Computed values

The reaction HfCp(NMe2)3 → Hf(C5H5)(NMe2)2* + NMe2* (HfCp(NMe2)3 = (cyclopentadienyl)tris(dimethylamido)hafnium) at a full inhibitor layer of (dimethylamino)dimethyl(octyl)silane (bound by SiMe2(nOct)(NMe2) → SiC12H28N* + ½ H2; 1.3 per nm²) on clean Cu(111) (in-plane cell area 1.48 nm², pressure of the gas 10 Pa) was studied in transition-state theory on rev-vdW-DF2//r²SCAN+rVV10 (remark: not checked against measurements; an unconfirmed saddle; with estimated vibrations), where its base-10 logarithm of the unimolecular rate constant from the adsorbed state in s⁻¹ at 250 °C equals -13.7.
The reaction N-H* + HfCp(NMe2)3 → N-Hf(C5H5)(NMe2)2* + HNMe2 (HfCp(NMe2)3 = (cyclopentadienyl)tris(dimethylamido)hafnium) on Si(100)-2×1 fully covered by H–Si–Si–NH₂ dimers with the same orientation along the row (1.18 nm² of surface per supercell) was studied in r²SCAN+rVV10 (remark: this method missed its lab check on barriers), where its reaction barrier from the adsorbed state equals 0.53 eV and its TS energy relative to separated reactants equals -0.24 eV.
Within transition-state theory on ωB97M-V//r²SCAN+rVV10, tetrakis(dimethylamido)hafnium adsorbed on a full inhibitor layer of butyl(dimethylamino)dimethylsilane (bound by SiMe2(nBu)(NMe2) + H* → SiC6H15* + C2H7N; 2.5 per nm²), less one molecule per cell, on non-crystalline HfO₂ with 6.7 surface OH groups per square nanometer (in-plane cell area 1.19 nm², pressure of the gas 10 Pa) (remark: not checked against measurements; one patch of a glass that a learned potential made; with estimated vibrations) is found to have a log10 of the equilibrium fractional coverage of the molecular (non-dissociated) precursor state at 250 °C, ignoring its reactions of -12.1.
Within transition-state theory on HSE06-D3(BJ)//r²SCAN+rVV10, bis(tert-butylimido)bis(dimethylamido)molybdenum adsorbed on wurtzite CoO(0001) with 5.7 bridging OH per nm² (a model of cobalt's native oxide) (1.40 nm² cell, gas at 10 Pa) (remark: not checked against measurements) is found to have a log10 of the equilibrium fractional coverage of the molecular (non-dissociated) precursor state at 250 °C, ignoring its reactions of -4.4.
Within HSE06-D3(BJ)//r²SCAN+rVV10, the reaction N-H* + Ir(acac)3 → N-Ir(acac)2* + Hacac (Ir(acac)3 = tris(acetylacetonato)iridium) on amorphous Si₃N₄ surface with 4.3 NH₂ nm⁻² and 4.3 NH nm⁻² (2.33 nm² of surface per supercell) (remark: not checked against measurements; its edge-sharing tetrahedra may be unusually reactive; one patch of a glass that a learned potential made; the slab has a lower form) is found to have an E(adsorbed products) − E(separated reactants) of -0.38 eV, an energy of the separated products relative to the separated reactants of 0.95 eV and a byproduct desorption energy, E_des of 1.34 eV.
The reaction HfCp2Cl2 → Hf(C5H5)2Cl* + Cl* (HfCp2Cl2 = dichlorobis(cyclopentadienyl)hafnium) at a full inhibitor layer of aniline (bound by aniline → C6H6N* + ½ H2; 2.7 per nm²) on clean W(110) (1.48 nm² of surface per supercell) was studied in optB88-vdW//r²SCAN+rVV10 (remark: not checked against measurements; the top may be a constrained point on the way into the layer), where its TS energy relative to separated reactants equals -0.77 eV.
The reaction Ru(tmm)(CO)3 → Ru(tmm)(CO)2* + CO* (Ru(tmm)(CO)3 = tricarbonyl(trimethylenemethane)ruthenium) at a full inhibitor layer of CF3C2H4SH (bound by CF3C2H4SH → C3H4SF3* + ½ H2; 5.6 per nm²), less one molecule per cell, on bare TiN(100) (1.78 nm² cell) was studied in rev-vdW-DF2//r²SCAN+rVV10 (remark: not checked against measurements; a structure isn't fully relaxed; from a constrained structure, not a true saddle), where its TS energy relative to separated reactants equals 2.90 eV and its transition-state energy difference between the inhibited and uninhibited surfaces (inhibited − uninhibited, each at its best site) equals 3.19 eV.
Within optB88-vdW//r²SCAN+rVV10, tetrakis(dimethylamido)zirconium adsorbed on a full inhibitor layer of acetylacetone (enol) (bound by Hacac + OH* → C5H7O2* + H2O; 3.0 per nm²) on monoclinic ZrO₂(1̄11), hydroxylated (4.5 bridging OH per nm²) (1.33 nm² of surface per supercell) (remark: not checked against measurements) is found to have a molecular E_ads, negative for exothermic adsorption of -0.85 eV.
Within transition-state theory on optB88-vdW//r²SCAN+rVV10 (no better than guessing on published processes), the initial uptake of MoO2Cl2 with no inhibitor on (100)-oriented Si substrate (2×1, every dimer atom bonded to one H) relative to an amorphous HfO₂ substrate (6.7 OH/nm²) (p_precursor = 10 Pa) (remark: r2SCAN+rVV10 missed its lab check on sticking probabilities; first steps on ideal surfaces, not a film's selectivity; one patch of a glass that a learned potential made; the limits are for a further step that takes 1 s or no time; this approach missed its lab check on selectivity; uptake on H-terminated Si may be too low) is found to have a lower limit on log10 of the uptake rate on H-terminated Si normalized to that on HfO₂ at 250 °C of -10.2, a lower limit on log10 of the uptake rate on H-terminated Si normalized to that on HfO₂ at 400 °C of -8.7, a lower limit on log10 of the uptake rate on H-terminated Si normalized to that on HfO₂ at 550 °C of -7.6, an upper limit of log10 selectivity (ratio of uptake rates) for H-terminated Si over HfO₂ at 250 °C of -7.0, an upper limit of log10 selectivity (ratio of uptake rates) for H-terminated Si over HfO₂ at 400 °C of -6.4 and an upper limit of log10 selectivity (ratio of uptake rates) for H-terminated Si over HfO₂ at 550 °C of -5.9.
Within r²SCAN+rVV10, H2 adsorbed on methylated amorphous SiO2 (a model of SiOCH), with 2.8 Si-CH3 and 1.4 OH per nm², carrying the product of O-H* + Mo(NMe2)4 → O-Mo(NMe2)3* + HNMe2 (1.45 nm² of surface per supercell) (remark: not checked against measurements; a bond of the adsorbed molecule is much longer than in the gas; one patch of a glass that a learned potential made; the slab may have a lower form) is found to have a molecular E_ads, negative for exothermic adsorption of -0.27 eV.
The reaction F* + Hf(MeCp)2Me(OMe) → Me* + Hf(MeCp)2F(OMe) (Hf(MeCp)2Me(OMe) = methoxo(methyl)bis(methylcyclopentadienyl)hafnium) on amorphous Al2O3 with 7.2 F per nm² (2.22 nm² cell, gas at 10 Pa) was studied in transition-state theory on HSE06-D3(BJ)//r²SCAN+rVV10 (remark: r2SCAN+rVV10 missed its lab check on sticking probabilities; a lower path may exist; an unconfirmed saddle; one patch of a glass that a learned potential made; other bonds change too; the slab has a lower form; with estimated vibrations), where its base-10 logarithm of the per-site net rate in s⁻¹ at 150 °C, assuming no competing reactions equals -6.9, its base-10 logarithm of the per-site net rate in s⁻¹ at 250 °C, assuming no competing reactions equals -3.2, its base-10 logarithm of the per-site net rate in s⁻¹ at 350 °C, assuming no competing reactions equals -0.8 and its base-10 logarithm of the per-site net rate in s⁻¹ at 450 °C, assuming no competing reactions equals -0.5.
Within r²SCAN+rVV10, MoO2Cl2 adsorbed on a full inhibitor layer of ethanol (bound by EtOH + OH* → C2H5O* + H2O; 3.4 per nm²) on amorphous MoO₃ surface bearing 4.1 OH groups per square nanometer, a model of the native oxide on Mo metal (1.46 nm² of surface per supercell) (remark: not checked against measurements; one patch of a glass that a learned potential made) is found to have a molecular E_ads, negative for exothermic adsorption of -0.85 eV.
Within RPBE//r²SCAN+rVV10, the reaction Hf(MeCp)2Me2 → HfC12H13* + H* + CH3* + CH3* (in which further bonds part too; Hf(MeCp)2Me2 = dimethylbis(methylcyclopentadienyl)hafnium) on clean Mo(110) (1.12 nm² of surface per supercell) (remark: r2SCAN+rVV10 missed its lab check on barriers; a higher saddle may lie on the way; crowded by its periodic images; other bonds change too) is found to have a TS energy relative to separated reactants of 0.79 eV and a highest barrier measured from an on-path minimum of 0.32 eV.
Within r²SCAN+rVV10, an inhibitor layer of trimethoxy(propyl)silane (bound by Si(nPr)(OMe)3 → SiC6H15O3* + ½ H2) on clean Co(0001) (1.47 nm² of surface per supercell) (remark: this method missed its lab check on layers' densities and losses; a molecule has in effect broken) is found to have a saturation uptake per unit area, until sites run out or further molecules gain over 0.5 eV less than the first of 1.4 molecules per nm².
Within transition-state theory on HSE06-D3(BJ)//r²SCAN+rVV10, bis(ethylcyclopentadienyl)ruthenium adsorbed on a full inhibitor layer of aniline (bound by aniline + OH* → C6H6N* + H2O; 4.9 per nm²), less one molecule per cell, on hydroxylated wurtzite ZnO(0001) (5.6 bridging OH/nm²) (in-plane cell area 1.44 nm², pressure of the gas 10 Pa) (remark: not checked against measurements; the polar slab has an unscreened field; with estimated vibrations) is found to have a log10 of the equilibrium fractional coverage of the molecular (non-dissociated) precursor state at 250 °C, ignoring its reactions of -7.9.
Within optB88-vdW//r²SCAN+rVV10, the reaction Zr(NMe2)4 → C8H23N4Zr* + H* (by C-H scission; Zr(NMe2)4 = tetrakis(dimethylamido)zirconium) on disordered RuO₂ on Ru(0001) with an OH density of 3.8 nm⁻² (ruthenium native-oxide model) (1.57 nm² of surface per supercell) (remark: not checked against measurements; its electronic state is in doubt; one patch of a glass that a learned potential made) is found to have an E(adsorbed products) − E(separated reactants) of -3.48 eV.
Within transition-state theory on rev-vdW-DF2//r²SCAN+rVV10, the reaction O-[C3H9Si]* + Hf(NMe2)4 → O-Hf(NMe2)3* + [C3H9Si]NMe2 (Hf(NMe2)4 = tetrakis(dimethylamido)hafnium) at a full inhibitor layer of (dimethylamino)trimethylsilane (bound by SiMe3(NMe2) + H* → SiC3H9* + C2H7N; 2.5 per nm²) on NH₂/OH/NH-terminated amorphous Si₂N₂O (1.7, 3.4 and 3.4 groups/nm², respectively) (in-plane cell area 1.18 nm², pressure of the gas 10 Pa) (remark: not checked against measurements; an unconfirmed saddle; its edge-sharing tetrahedra may be unusually reactive; one patch of a glass that a learned potential made; the slab has a lower form; with estimated vibrations) is found to have a base-10 logarithm of the unimolecular rate constant from the adsorbed state in s⁻¹ at 250 °C of -20.2.
The reaction Ru(acac)3 → Ru(acac)2* + acac* (Ru(acac)3 = tris(acetylacetonato)ruthenium) on bare cubic TaN(100), distorted (1.54 nm² cell) was studied in rev-vdW-DF2//r²SCAN+rVV10 (remark: not checked against measurements; a structure isn't fully relaxed; its electronic state is in doubt; the ideal slab's distortion is peculiar to this cell), where its ΔE, separated reactants → adsorbed products, annealed surface equals -7.47 eV.
Bis(cyclopentadienyl)ruthenium adsorbed on bare WC(0001) with W termination (0.88 nm² of surface per supercell) was studied in r²SCAN+rVV10 (remark: a lower, reacted state exists; the adsorbed molecule has a nearly broken bond), where its minimum interatomic distance between C of the adsorbed molecule and W of the substrate surface equals 2.24 Å, its minimum interatomic distance between H of the adsorbed molecule and W of the substrate surface equals 1.94 Å, its minimum interatomic distance between Ru of the adsorbed molecule and W of the substrate surface equals 2.90 Å, its largest Ru-C bond stretch on adsorption equals 25 % and its Bader charge of the adsorbate equals -1.42 e.
Within transition-state theory on optB88-vdW//r²SCAN+rVV10, HfCl4 adsorbed on a full inhibitor layer of aniline (bound by aniline → C6H6N* + ½ H2; 4.0 per nm²), less one molecule per cell, on (2×2) oxygen-covered Ru(0001) surface (¼ ML in threefold hcp sites) (in-plane cell area 1.76 nm², pressure of the gas 10 Pa) (remark: not checked against measurements; with estimated vibrations) is found to have a log10 of the equilibrium fractional coverage of the molecular (non-dissociated) precursor state at 250 °C, ignoring its reactions of 0.0.
The reaction Ru(PhEt)* + H2 → Ru(H2)* + PhEt on amorphous WO3 with 4.1 OH per nm² (a model of tungsten's native oxide), carrying the product of Ru(PhEt)(Et-chd) → Ru(PhEt)* + Et-chd (1.46 nm² cell) was studied in HSE06-D3(BJ)//r²SCAN+rVV10 (remark: not checked against measurements; its electronic state is in doubt; one patch of a glass that a learned potential made; the precursor's own reaction is doubtful), where its energy of the separated products relative to the separated reactants equals 2.25 eV.